DFT results

compound, symmetry, system, method, adsorption energy of H2O by r2SCAN [eV], adsorption energy of NH3 by r2SCAN [eV], adsorption energy of H2O less that of NH3 by r2SCAN [eV]
Ge₂Ni₃Sr, P6₃/mmc, (0001) slab, DFT (r2SCAN), -1.08, -0.78, -0.295